When SiHBr2(ads) → SiBr2(ads) + H(ads) on tetragonal MoSi2(110) (Mo/Si termination) is calculated with harmonic transition-state theory on optB88-vdW//rev-vdW-DF2 (remark: the same calculation in rev-vdW-DF2 missed its lab check on barriers), the 200 °C forward rate constant, log10(k/s⁻¹) is 6.0, the 300 °C forward rate constant, log10(k/s⁻¹) is 7.3, the 400 °C forward rate constant, log10(k/s⁻¹) is 8.2 and the lg(k_rev/s⁻¹) at 300 °C, site-normalised, unit coverages is 6.2.
We ran harmonic transition-state theory on optB88-vdW//rev-vdW-DF2 on the reaction Al(CH3)(Cp)* → Al(Cp)* + CH3* on Al/Ru-terminated RuAl(110) (remark: the same calculation in rev-vdW-DF2 missed its lab check on barriers; an adsorbate's ring lies on the surface, and has nearly left its metal) and found that its 200 °C forward rate constant, log10(k/s⁻¹) is 6.2, its 300 °C forward rate constant, log10(k/s⁻¹) is 7.2, its 400 °C forward rate constant, log10(k/s⁻¹) is 7.8 and its lg(k_rev/s⁻¹) at 300 °C, site-normalised, unit coverages is 11.4.
We ran harmonic transition-state theory on r2SCAN+rVV10//rev-vdW-DF2 on Rh(acac)(CO)2* → Rh(CO)2* + acac* on Rh(100) (acac: acetylacetonate) (remark: the same calculation in rev-vdW-DF2 missed its lab check on barriers) and found that its 200 °C forward rate constant, log10(k/s⁻¹) is 2.3, its 300 °C forward rate constant, log10(k/s⁻¹) is 4.4, its 400 °C forward rate constant, log10(k/s⁻¹) is 5.8, its lg(k_rev/s⁻¹) at 300 °C, site-normalised, unit coverages is 5.4 and its log10 of the reaction probability per incident gas molecule at 300 °C is 0.0.
We ran harmonic transition-state theory on r2SCAN+rVV10//rev-vdW-DF2 on the reaction Co(tmeda)Cl2* → CoCl2* + tmeda* on Si-terminated CoSi2(111) precovered with 6.1 I per nm² (1.49 nm² cell, tmeda: tetramethylethylenediamine) (remark: the same calculation in rev-vdW-DF2 missed its lab check on clean surfaces' barriers; an adsorbed state may be short-lived; the layer rearranges into a higher form than its reference, and a lower one may exist; the search may have missed a lower arrangement of the layer; getting through the layer probably has a higher barrier; may be too fast, as any rise to the separated fragments isn't counted) and found that its 200 °C forward rate constant, log10(k/s⁻¹) is 13.0, its 300 °C forward rate constant, log10(k/s⁻¹) is 13.1 and its 400 °C forward rate constant, log10(k/s⁻¹) is 13.1.